DFT results

ordered In0.5Al0.5N (I-42d), N_Al / r2SCAN with HSE06 band edges / number of unpaired electrons per defect of charge +2: 0.00 / number of unpaired electrons per defect of charge +1: 1 / number of unpaired electrons per defect of charge 0: 0.00
CaO12S3Zr (R3c), v_Ca / r2SCAN with HSE06 band edges / number of unpaired electrons per defect of charge +2: 0.00 / number of unpaired electrons per defect of charge -1: 1 / number of unpaired electrons per defect of charge -2: 0.00
Ca2O4Sn (Imma), F_O, site 8i at 0.24 0.25 0.04 / r2SCAN with HSE06 band edges / number of unpaired electrons per defect of charge +1: 0.00 / number of unpaired electrons per defect of charge 0: 1 / number of unpaired electrons per defect of charge -1: 0.00
Al2GeSe (I-42d), Ge_Se / r2SCAN with HSE06 band edges (remark: further charges may be stable) / number of unpaired electrons per defect of charge -1: 1 / number of unpaired electrons per defect of charge -2: 0.00
B10O21Pb6 (P-1), B_i / r2SCAN with HSE06 band edges (remark: further charges may be stable) / number of unpaired electrons per defect of charge +3: 0.00 / number of unpaired electrons per defect of charge +1: 0.00 / number of unpaired electrons per defect of charge 0: 1
B6Ge2O16Sr3 (P-1), N_O, site 2i at 0.29 0.96 0.69 / r2SCAN with HSE06 band edges / number of unpaired electrons per defect of charge +1: 0.00 / number of unpaired electrons per defect of charge 0: 1 / number of unpaired electrons per defect of charge -1: 0.00
MgHgZn2S4 (I-42m), Zn vacancy / r2SCAN with HSE06 band edges (remark: further charges may be stable) / number of unpaired electrons per defect of charge +3: 1 / number of unpaired electrons per defect of charge +2: 0.00 / number of unpaired electrons per defect of charge 0: 0.00 / number of unpaired electrons per defect of charge -1: 1 / number of unpaired electrons per defect of charge -2: 0.00
ordered Sr0.75Ca0.25O (Cmmm), Li_Sr, site 2a at 0 0 0 / r2SCAN with HSE06 band edges (remark: further charges may be stable) / number of unpaired electrons per defect of charge 0: 1 / number of unpaired electrons per defect of charge -1: 0.00
AgAlTe4Zn2 (I-42m), v_Te / r2SCAN+rVV10 with HSE06 band edges / number of unpaired electrons per defect of charge +2: 0.00 / number of unpaired electrons per defect of charge 0: 0.00 / number of unpaired electrons per defect of charge -1: 1 / number of unpaired electrons per defect of charge -2: 0.00
schafarzikite-type O4Sb2Zn, v_Zn / r2SCAN with HSE06 band edges / number of unpaired electrons per defect of charge -1: 1 / number of unpaired electrons per defect of charge -2: 0.00
ordered ZnSe0.875S0.125 (F-43m), S_i / r2SCAN with HSE06 band edges / number of unpaired electrons per defect of charge +1: 1 / number of unpaired electrons per defect of charge 0: 0.00
AlGePSr2 (P2_1/m), N_Ge / r2SCAN+rVV10 with HSE06 band edges / number of unpaired electrons per defect of charge +1: 0.00 / number of unpaired electrons per defect of charge 0: 1 / number of unpaired electrons per defect of charge -1: 0.00